DFT results

the gas-phase protolysis WH2Cp2 + (CH3)2NNH2 → WH(CH3N(CH3)NH)Cp2 + H2 was studied in ωB97X-D3(BJ), where its internuclear separation of the reacting W–H bond in the first reactant equals 1.70 Å, its Mayer bond order of the reacting W-H bond in the first reactant equals 0.90, its W partial charge in the first reactant (Hirshfeld scheme) equals 0.17 e, its bond distance d(H–N) (reactant 2, reacting bond) equals 1.01 Å and its Mayer bond index for the H-N bond that reacts in the second reactant equals 0.99.

Within ωB97X-D3(BJ), the gas-phase ligand exchange WO2Cl2 + GeH4 → WH(O)2Cl + GeH3Cl is found to have a new W–H bond length in the first product of 1.72 Å, a W–H Mayer bond order in the first product (new bond) of 0.97, a Hirshfeld charge of W in the first product of 0.77 e, a new Ge–Cl bond length in the second product of 2.15 Å, a second-product Mayer bond order for the newly created Ge–Cl bond of 1.01 and a Hirshfeld charge on Ge in the second product of 0.33 e.